Computed values

triclinic C$_{19}$H$_{16}$N$_2$O$_2$S (P$\bar{1}$) by r²SCAN+rVV10 => energy separation ΔE to the next valence band 0.11 eV
rhombohedral lithium copper nitride (Li$_7$Cu$_2$N$_3$) (R$\bar{3}$m) by r2SCAN meta-GGA => energy separation ΔE to the next valence band 0.00 eV
orthorhombic osmium silicide (OsSi$_2$) (Cmce) by r2SCAN meta-GGA => energy separation ΔE to the next valence band 0.07 eV
Rb3SmV2O8 (P-3m1) by r2SCAN meta-GGA => energy separation ΔE to the next valence band 0.00 eV
triclinic C$_8$H$_7$IO$_2$Ru (P$\bar{1}$) by r²SCAN+rVV10 => energy separation ΔE to the next valence band 0.05 eV
cubic strontium rhodium tantalum oxide (Sr$_2$RhTaO$_6$) (Fm$\bar{3}$m) by r2SCAN meta-GGA => energy separation ΔE to the next valence band 0.00 eV
tetragonal LiZnAsS$_4$ (I$\bar{4}$) by r2SCAN meta-GGA => energy separation ΔE to the next valence band 0.40 eV
Cs3Dy2YTe6 (C2/m) by r²SCAN+rVV10 => energy separation ΔE to the next valence band 0.00 eV
(PCl4)(ICl2) (P-421m) by r²SCAN+rVV10 => energy separation ΔE to the next valence band 0.00 eV
triclinic C$_{11}$H$_{15}$BO$_3$ (P$\bar{1}$) by r²SCAN+rVV10 => energy separation ΔE to the next valence band 0.19 eV
BaTaO2N (P4mm) by r2SCAN meta-GGA => energy separation ΔE to the next valence band 0.00 eV
rhombohedral barium cadmium indium chloride (BaCdIn$_2$Cl$_6$) (R$\bar{3}$) by r²SCAN+rVV10 => energy separation ΔE to the next valence band 0.22 eV
orthorhombic rubidium copper scandium sulfide (RbCu$_3$Sc$_2$S$_5$) (Cmcm) by r2SCAN meta-GGA => energy separation ΔE to the next valence band 0.05 eV
cubic Li-Zr-Pd-Ga compound LiZrPdGa (F$\bar{4}$3m) by r2SCAN meta-GGA => energy separation ΔE to the next valence band 0.32 eV
monoclinic cesium calcium chloride (Cs$_2$Ca$_3$Cl$_8$) (C2/m) by r²SCAN+rVV10 => energy separation ΔE to the next valence band 0.00 eV
monoclinic potassium actinium copper hydride (KAcCu$_2$H$_6$) (C2/c) by r2SCAN meta-GGA => energy separation ΔE to the next valence band 0.52 eV